Calculated properties

RuCo$_{2}$NiSi$_{8}$ (ruthenium cobalt nickel silicide) [P4/mmm], at 8 GPa | GFN1-xTB (tight binding) | mean atomic volume 14 A^3/atom